Formula	Case	Functional	Remark	Energy to detach one atom as an isolated adatom [eV]
supported Ag cluster of 4 atoms on α-SiO2(101) (cristobalite) with 4.9 single SiOH/nm²	lowest-lying isomer found, unreacted with the support	GGA-PBEsol	the same calculation in r2SCAN+rVV10 missed its lab check; may include a change of the surface itself	1.99